Computed values

MACE-MPA-0 (machine-learned potential) gives a (010)-oriented surface of Cd4PbS5 (C2/m) (5.8 Å slab) a specific surface energy of 0.51 J/m^2.
r2SCAN+D3(BJ) gives In2GaAsP2 (Cc) a mean atomic volume of 24.3 A^3/atom.
r2SCAN meta-GGA gives a neutral Hf vacancy in HfNbAlC (P-3m1) (32-atom cell) a mean outward relaxation of the nearest neighbours around the defect of 0.091 Å and a maximum atomic displacement in the host lattice of 0.091 Å.
GGA-PBE predicts that a (100)-oriented surface of rutile SnO2 (9.7 Å slab) has a specific surface energy of 1.08 J/m^2.